According to r2SCAN+rVV10, SnI2Br2 (C2/c) has an energy required to liberate iodine as a solid of 0.18 eV per I atom and a relative mass loss Δm/m_0 for the first I removal step of 47.7 %.
According to r2SCAN+rVV10, Cs4InI5 (P4) (remark: the crystal is unstable) has an energy required to liberate iodine as a solid of 0.86 eV per I atom.